| compound | symmetry | case | theory | result |
|---|---|---|---|---|
| 4H-SiC | P63mc | B on Si's site next to interstitial C, 4H polytype, charge 0, spin 1/2, on the hexagonal site of Si, about Cs symmetry, nucleus: C with 1 C at 1.52 Å and 3 Si at 1.84 to 1.94 Å, 1.52 Å from the atom with the most spin | DD-PBE0 on HSE06 geometries | isotropic ¹³C hyperfine coupling constant -21.6 MHz; anisotropic ¹³C HFC A$_{aniso}$ (A∥ = A$_{iso}$ + 2A_aniso) -1.06 MHz; N↑ − N↓ in the atom's Voronoi cell 0.012 electrons |
| cubic carbon | Fd$\bar{3}$m, No. 227 | Cu$_{C}$ defect, charge -1, spin 1, about C2v symmetry, nucleus: C with 4 C at 1.53 to 1.55 Å, 3.97 Å from the atom with the most spin, mean of 4 alike | HSE06 | isotropic ¹³C hyperfine coupling constant 12.4 MHz; anisotropic ¹³C HFC A$_{aniso}$ (A∥ = A$_{iso}$ + 2A_aniso) 1.74 MHz; N↑ − N↓ in the atom's Voronoi cell 0.025 electrons; s-projected spin magnetization within the atom's PAW sphere 0.004 electrons; N$_{p}$↑ − N$_{p}$↓ in the atom's PAW sphere 0.016 electrons |